Computed values

- CaIrGaMg in R3m: PET-OMAD-S (machine-learned potential) (remark: without LO-TO splitting) highest-frequency Γ mode without LO–TO splitting 352 1/cm
- Pt in R-3m: hybrid DFT (HSE06) (remark: without LO-TO splitting) highest-frequency Γ mode without LO–TO splitting 155 1/cm
- Ag2SnPbBr6 in Cm, +1% biaxial strain in the (001) plane: DFT (r2SCAN) (remark: without LO-TO splitting) highest-frequency Γ mode without LO–TO splitting 156 1/cm
- B2 RuAl, +1.5% isotropic strain within the (110) plane: PET-MAD-S 1.6 (machine-learned potential) (remark: without LO-TO splitting) highest-frequency Γ mode without LO–TO splitting 324 1/cm
- MgCd2SeSTe in Cm, no. 8, +3% (001) biaxial strain, out-of-plane dimension fixed: DFT-PBEsol (remark: without LO-TO splitting) highest-frequency Γ mode without LO–TO splitting 294 1/cm
- ZrV4W in F-43m, at 3 GPa: DFT-PBEsol (remark: without LO-TO splitting) highest-frequency Γ mode without LO–TO splitting 363 1/cm
- In<sub>2</sub>GaAlSb<sub>4</sub> in I-4: PET-MAD-S 1.6 (machine-learned potential) (remark: without LO-TO splitting) highest-frequency Γ mode without LO–TO splitting 304 1/cm
- Pb<sub>2</sub>CdSnSe<sub>4</sub> in R3m, uniaxially strained by -0.8% along [0001]: DFT-PBEsol (remark: without LO-TO splitting) highest-frequency Γ mode without LO–TO splitting 157 1/cm
- TaTiMo<sub>2</sub>P<sub>4</sub> in Pmm2: DFT-PBEsol (remark: without LO-TO splitting) highest-frequency Γ mode without LO–TO splitting 426 1/cm
- TiAl3-type VPt<sub>3</sub>, uniaxial [110] strain of +1.5%, laterally clamped: PET-OMat-S (machine-learned potential) (remark: without LO-TO splitting) highest-frequency Γ mode without LO–TO splitting 168 1/cm
- Ga<sub>2</sub>PbBr<sub>6</sub> in R3, -1.5% isotropic strain within the (0001) plane: rVV10 (remark: without LO-TO splitting) highest-frequency Γ mode without LO–TO splitting 292 1/cm
- B<sub>4</sub>N<sub>2</sub>PAs in R3m, uniaxially strained by +1.6% along [11-20]: DFT (r2SCAN) (remark: without LO-TO splitting) highest-frequency Γ mode without LO–TO splitting 1091 1/cm